DFT results

crystal, space group, case, method, result, expt.
hexagonal AuNiSn2, "P-6m2, no. 187", -, PBE, lattice constant a 4.159 Å; c-axis lattice parameter 10.89 Å; crystallographic density Dx 10.04 g/cm3; ⟨dNN⟩ 2.641 Å; shortest center-to-vertex distance in the Au coordination polyhedron 2.686 Å; longest Au–X distance (X = first-shell neighbor) 3.057 Å, -
Y2O3, R-3c, at 2 GPa, PBEsol, lattice constant a 5.736 Å; c-axis lattice parameter 14.82 Å; crystallographic density Dx 5.327 g/cm3; ⟨dNN⟩ 2.214 Å; average of the 6 shortest interatomic distances from the Y site 2.270 Å, "Y2O3 (cubic, Ia-3) at ambient pressure: density 5.03 g/cm³ (theoretical density)"
orthorhombic Sb2SSeI2, "Pmn21, no. 31", -1% (001) biaxial strain, PBE+D3(BJ), lattice constant a 4.041 Å; lattice constant b 8.462 Å; c-axis lattice parameter 10.35 Å; crystallographic density Dx 5.710 g/cm3; ⟨dNN⟩ 2.768 Å; shortest center-to-vertex distance in the I coordination polyhedron 3.127 Å, -
AgO, P42/mmc, +0.75% biaxial strain in the (001) plane, PBEsol, lattice constant a 3.251 Å; c-axis lattice parameter 5.435 Å; crystallographic density Dx 7.163 g/cm3; ⟨dNN⟩ 2.119 Å; shortest center-to-vertex distance in the Ag coordination polyhedron 2.119 Å; longest Ag–X distance (X = first-shell neighbor) 2.119 Å, unstrained AgO (P21/c): density 7.483 g/cm³ (298 K)
VMo3Te2S6, Pm, +1.6% uniaxial strain along [100], r²SCAN+D3(BJ), lattice constant a 6.045 Å; lattice constant b 3.211 Å; c-axis lattice parameter 12.59 Å; crystallographic density Dx 5.445 g/cm3; ⟨dNN⟩ 2.439 Å; shortest center-to-vertex distance in the S coordination polyhedron 2.316 Å, -
normal spinel magnesium indium oxide, -, at 10 GPa, PBEsol, lattice constant a 8.772 Å; crystallographic density Dx 6.257 g/cm3; ⟨dNN⟩ 2.022 Å; shortest center-to-vertex distance in the In coordination polyhedron 2.153 Å; longest In–X distance (X = first-shell neighbor) 2.153 Å; (V − V0)/V0 -5.945 %, "MgIn2O4 (spinel, Fd-3m) at ambient pressure: a = 8.828 Å"
monoclinic ordered NbAs0.75P0.25, "Cm, no. 8", -, r2SCAN, lattice constant a 12.18 Å; lattice constant b 3.433 Å; c-axis lattice parameter 6.848 Å; crystallographic density Dx 7.582 g/cm3; ⟨dNN⟩ 2.577 Å, -
orthorhombic manganese tungstate, "Cmmm, no. 65", spin polarisation off, PBEsol, lattice constant a 6.513 Å; lattice constant b 6.643 Å; c-axis lattice parameter 2.751 Å; crystallographic density Dx 8.450 g/cm3; ⟨dNN⟩ 1.898 Å, "MnWO4 (huebnerite, P2/c): density 7 g/cm³"